Simulation summary

When a Ga atom (bonded to 4 O; 2.62 Å from the defect) at an O vacancy with one H 2.1 Å away (charge -1; as H on metal; the missing O was bonded to 2 In and 1 Ga; the metals nearest to the vacant site are Ga at 1.6 Å, In at 2.0 Å, In at 2.2 Å, In at 3.7 Å and Ga at 3.7 Å) in amorphous indium-gallium oxide (1:1 In:Ga) is calculated with LAK on r2SCAN geometries (remark: such values missed their lab check; a learned potential made the glass; it may ionize in a larger cell; metals trap two of the electrons, and in HSE06 such forms are almost never as stable as charge +1), the ⁷¹Ga NMR quadrupolar coupling parameter C_Q is -19.5 MHz.

We ran DFT-r2SCAN on a Ga atom (bonded to 4 O at 1.83 to 1.90 Å) (the 3rd highest in coupling of 3 such) in amorphous gallium-zinc oxide (2:1 Ga:Zn) (defect-free, melt-quenched sample 6) (remark: such values missed their lab check; a learned potential made the glass) and found that its ⁷¹Ga NMR quadrupolar coupling parameter C_Q is -16.1 MHz and its asymmetry parameter η of the electric field gradient tensor is 0.28.

We ran HSE06 on r2SCAN geometries on a Ga atom (bonded to 4 O at 1.81 to 1.90 Å) in amorphous gallium-zinc oxide (5:1 Ga:Zn) (defect-free, melt-quenched sample 8) (remark: such values missed their lab check; a learned potential made the glass) and found that its ⁷¹Ga NMR quadrupolar coupling parameter C_Q is -18.5 MHz.

When a Ga atom (bonded to 4 O; 2.83 Å from the defect) at an O vacancy with one H 3.4 Å away (charge +1; as H on metal; the missing O was bonded to 1 In and 3 Ga; the metals nearest to the vacant site are Ga at 1.8 Å, Ga at 2.0 Å, Ga at 2.2 Å, In at 2.7 Å and Ga at 3.3 Å) in amorphous indium-gallium oxide (1:2 In:Ga) is calculated with HSE06 on r2SCAN geometries (remark: such values missed their lab check; a learned potential made the glass), the ⁷¹Ga NMR quadrupolar coupling parameter C_Q is 30.4 MHz.

We ran DFT-r2SCAN on a Ga atom (bonded to 4 O; 2.91 Å from the defect) at an O vacancy holding one H (charge +1; as H on metal; the missing O was bonded to 3 In and 1 Zn; nearest metals In at 2.1 Å, In at 2.2 Å, Zn at 2.2 Å, In at 2.4 Å and Ga at 2.9 Å) in amorphous In-Ga-Zn oxide (In:Ga:Zn = 3:1:1) (remark: such values missed their lab check; a learned potential made the glass) and found that its ⁷¹Ga NMR quadrupolar coupling parameter C_Q is -13.2 MHz and its asymmetry parameter η of the electric field gradient tensor is 0.26.

When a Ga atom (bonded to 4 O; 2.75 Å from the defect) at an O vacancy holding one H (charge +1; as H on metal; the missing O was bonded to 1 In, 1 Ga and 1 Zn; nearest metals Ga at 2.1 Å, Zn at 2.1 Å, In at 2.7 Å, Ga at 2.7 Å and Zn at 3.1 Å) in amorphous indium gallium zinc oxide with an atomic ratio of In:Ga:Zn = 1:4:1 is calculated with HSE06 on r2SCAN geometries (remark: such values missed their lab check; a learned potential made the glass; the sign means little, as η is near 1), the ⁷¹Ga NMR quadrupolar coupling parameter C_Q is 10.7 MHz.

We ran DFT-r2SCAN on a Ga atom (bonded to 4 O at 1.82 to 1.86 Å) in amorphous indium gallium zinc oxide with an atomic ratio of In:Ga:Zn = 1:2:1 (defect-free, melt-quenched sample 8) (remark: such values missed their lab check; a learned potential made the glass) and found that its ⁷¹Ga NMR quadrupolar coupling parameter C_Q is 9.5 MHz and its asymmetry parameter η of the electric field gradient tensor is 0.70.

We ran DFT-r2SCAN on a Ga atom (bonded to 4 O; 2.34 Å from the defect) at interstitial H (charge -1; as a hydroxyl; nearest metals Ga at 2.3 Å, In at 2.6 Å, In at 2.8 Å, Ga at 3.0 Å and In at 3.3 Å) in amorphous indium-gallium oxide (3:1 In:Ga) (remark: such values missed their lab check; a learned potential made the glass; the structure isn't a minimum in HSE06; it may ionize in a larger cell; metals trap two of the electrons, and in HSE06 such forms are almost never as stable as charge +1; includes a lasting rearrangement of the glass) and found that its ⁷¹Ga NMR quadrupolar coupling parameter C_Q is -13.2 MHz and its asymmetry parameter η of the electric field gradient tensor is 0.56.

We ran DFT-r2SCAN on a Ga atom (bonded to 5 O at 1.87 to 2.05 Å) (the higher in coupling of 2 such) in amorphous Ga2O3 (defect-free, melt-quenched sample 8) (remark: such values missed their lab check; a learned potential made the glass; the sign means little, as η is near 1) and found that its ⁷¹Ga NMR quadrupolar coupling parameter C_Q is 12.2 MHz and its asymmetry parameter η of the electric field gradient tensor is 1.

We ran DFT-r2SCAN on a Ga atom (bonded to 4 O; 4.00 Å from the defect) at an O vacancy with one H 2.8 Å away (charge -1; as H on metal; the missing O was bonded to 2 Ga and 1 Zn; the metals nearest to the vacant site are Ga at 1.5 Å, Zn at 1.9 Å, Ga at 2.1 Å, Zn at 3.3 Å and Ga at 3.4 Å) in amorphous Ga-Zn oxide (Ga:Zn = 1:1) (remark: such values missed their lab check; a learned potential made the glass; metals trap two of the electrons) and found that its ⁷¹Ga NMR quadrupolar coupling parameter C_Q is -10.1 MHz and its asymmetry parameter η of the electric field gradient tensor is 0.51.

We ran HSE06 on r2SCAN geometries on a Ga atom (bonded to 5 O; to 6 O without the defect; 2.77 Å from the defect) at an O vacancy holding two H (charge +2; as one H on metal and a hydroxyl; the missing O was bonded to 3 Ga; nearest metals Ga at 1.9 Å, Ga at 1.9 Å, Ga at 3.1 Å, Ga at 3.8 Å and Ga at 3.9 Å) in amorphous indium-gallium oxide (1:5 In:Ga) (remark: such values missed their lab check; a learned potential made the glass) and found that its ⁷¹Ga NMR quadrupolar coupling parameter C_Q is -16.0 MHz.

We ran DFT-r2SCAN on a Ga atom (bonded to 4 O at 1.83 to 1.90 Å) in amorphous In-Ga oxide (In:Ga = 2:1) (defect-free, quenched sample 6) (remark: such values missed their lab check; a learned potential made the glass) and found that its ⁷¹Ga NMR quadrupolar coupling parameter C_Q is 10.0 MHz and its asymmetry parameter η of the electric field gradient tensor is 0.66.